Computed values

[TM] B1 YN, cerium substituting for yttrium, 1 of 16 replaced: substitution energy = 0.37 eV
[PET-OMat-S (machine-learned potential)] RbNbCl6 (space group R-3m), I substituting for Cl, 1 in 24: substitution energy = 1.07 eV
[HSE06] orthorhombic RuB₂, beryllium substituting for ruthenium, 1 of 8 replaced: substitution energy = 2.65 eV
[PBEsol] tetragonal BaWO₄, rubidium substituting for barium, 1 of 4 replaced: substitution energy = 5.50 eV
[r2SCAN] Ta₂WAlC₂ (space group P3m1, #156), zirconium substituting for tantalum (site 3 of 4), 1 of 16 replaced (remark: doubtful: the cells may differ in a second way, such as a distortion that only some of them made, so their differences needn't come from the stated change): substitution energy = -0.76 eV
[HSE06+D3(BJ)] NbSe2 (space group P63/mmc), Pt substituting for Nb (site 2 of 2), 1 in 16 (remark: doubtful: the cells may differ in a second way, such as a distortion that only some of them made, so their differences needn't come from the stated change): substitution energy = 2.21 eV
[r2SCAN+SOC] ordered Hg₀.₂₅Zn₀.₇₅Te (space group Pmn2₁, #31), bismuth substituting for mercury, 1 of 4 replaced (remark: doubtful: it includes the strain energy of another functional's geometry): substitution energy = 1.67 eV
[MS1] Ga₅N₂As₂Sb (space group R3m, #160), germanium substituting for arsenic (site 1 of 2), 1 of 8 replaced (remark: doubtful: it includes the strain energy of another functional's geometry): substitution energy = 0.93 eV
[HSE06] C15 NbCr₂ (space group Fd3̄m, #227), zirconium substituting for chromium, 1 of 16 replaced: substitution energy = 0.32 eV
[SevenNet-0+D3(BJ) (machine-learned potential)] K₂BaMgP₂O₈ (space group P3̄m1, #164), bismuth substituting for phosphorus, 1 of 6 replaced: substitution energy = 8.47 eV
[HSE06] SrSnTeO₆ (space group P312, #149), germanium substituting for tin, 1 of 6 replaced (remark: doubtful: it includes the strain energy of another functional's geometry): substitution energy = -0.17 eV
[PBEsol] L12 TiAl₃, molybdenum substituting for aluminum, 1 of 24 replaced: substitution energy = -0.09 eV